DFT results

| formula | space group | system | method | remark | result |
|---|---|---|---|---|---|
| gaseous CuCl(NMe3) | - | name: chloro(trimethylamine)copper | PBE0-D3(BJ)//ωB97X-D3(BJ) | not checked against measurements; the ion is at best metastable | anion vertical detachment energy (the anion is in loosely held pieces) 1.66 eV |
| 3-atom Zn cluster on the Cu(100) surface | - | most stable structure located, not reacted with the substrate | RPBE | the same calculation in r2SCAN+rVV10 missed its lab check | binding energy per atom against isolated adatoms (positive if bound) 0.06 eV; energy to detach one atom as an isolated adatom 0.09 eV; energy per atom relative to the bulk metal -0.16 eV; binding energy per atom against free atoms (positive if bound) 0.90 eV |
| cubic GaSb | #216 | stretched along [111] with all other stress components relaxed to a constant 4 GPa hydrostatic pressure, stress and strain in excess of their hydrostatic values | DFT-PBEsol | not checked against measurements | ideal tensile strength (first peak of the true stress) 13.6 GPa; engineering tensile strain at the peak stress 20 % |
| amorphous In-Ga-Zn oxide (In:Ga:Zn = 10:1:1) | - | H atom (of a hydroxyl; nearest O at 0.996 and 1.51 Å; its O has Zn at 1.93 Å (which has 5 O), In at 2.08 Å (6 O)) at interstitial H (charge +1; as a hydroxyl; nearest metals In at 2.6 Å, In at 2.6 Å, Zn at 2.7 Å, In at 2.8 Å and In at 3.3 Å) | LAK on r²SCAN geometries | such values missed their lab check, which had only other elements; a learned potential made the glass | quadrupole coupling C_Q of ²H 0.188 MHz; field-gradient asymmetry η 0.09 |